Compound & Symmetry & Method & Bulk modulus K [GPa] \\
\hline
Ti$_4$V$_3$Co & Im$\bar{3}$m & r2SCAN & 117 \\